With GFN1-xTB (tight binding), we obtain for InGaN2 [R3m] a volume of 14.9 Å³/atom.

With r2SCAN, we obtain for monoclinic CsAlTe2 [C2/c] a volume of 42.1 Å³/atom.

Calculations on trigonal ordered Ga0.875Al0.125S [P3m1] (+1% [11-20] uniaxial strain) with HSE06+D3(BJ) yield a volume of 21.0 Å³/atom.

Calculations on trigonal Cs3NaMoWO8 [P3m1] with PBEsol yield a volume of 20.1 Å³/atom.

Calculations on orthorhombic Ag4Zn2InGa [Cmmm] with PBEsol yield a volume of 16.6 Å³/atom.

Calculations on trigonal CaMg5P4 [P-3m1] ((0001) in-plane biaxial strain of +0.8%) with PBEsol+D3 yield a volume of 20.2 Å³/atom.

With r²SCAN+D3(BJ), we obtain for orthorhombic ordered Sn0.5Ge0.25Si0.25 [Pmm2] ((001) in-plane biaxial strain of +1.5%) a volume of 28.0 Å³/atom.

With MACE-MPA-0 (machine-learned potential), we obtain for tetragonal AuMg2GaO4 [I-42m] a volume of 13.3 Å³/atom.